At the PET-MAD-S 1.6 (machine-learned potential) level, Ga<sub>2</sub>ZnPt<sub>3</sub>Zr<sub>3</sub> (Amm2, No. 38) (remark: doubtful: the cell and its end members may not have kept one structure) shows a formation energy referenced to the P-62m phases of ZrPtGa and ZrPtZn of -3.454 meV per atom.
According to HSE, the (0 1 0) surface of IrBa<sub>6</sub>O<sub>2</sub> (C2/m, No. 12) (film 6.5 angstroms in thickness) (remark: doubtful: it includes the strain energy of another functional's geometry) has a surface formation energy of 0.35 J m-2.
According to sX-LDA, the (1 0 0) surface of HgSr<sub>2</sub>AsSb (Cmc2<sub>1</sub>, No. 36) (film 9.2 angstroms in thickness) has a theoretical band-gap energy of 1.30 eV.
At the HSEsol level, Zn<sub>3</sub>Hg<sub>2</sub>SeTe<sub>4</sub> (Cm, No. 8) shows a theoretical largest E<sub>g</sub> near the Fermi energy of 0.446 eV and a theoretical gap between the highest occupied and lowest unoccupied levels of 0.446 eV.